Simulation summary

Formula, Case, Functional, Remark, "Formation energy (charge +4, Fermi level at VBM) [eV]", "Formation energy (charge +3, Fermi level at VBM) [eV]", "Formation energy (charge +2, Fermi level at VBM) [eV]", "Formation energy (charge +1, Fermi level at VBM) [eV]", "Formation energy (charge 0, Fermi level at VBM) [eV]"
olivine-type GeMg₂S₄, "germanium self-interstitial, Δμ at the growth limit of lowest defect ΔH_f", r2SCAN with HSE06 band edges, further charges may be stable, -2.10, -1.30, -0.96, 1.27, 3.39